Computed values

* hexagonal NiRh2Mo3 [P-6m2]: r²SCAN (remark: without LO-TO splitting) maximum zone-center phonon frequency (no LO-TO splitting) 241 cm^-1
* orthorhombic Al2ScN3 [Imm2]: PBEsol transverse acoustic velocity v_T in polycrystalline form 4.664 km s⁻¹, elastic Debye temperature θ_D 686.0 K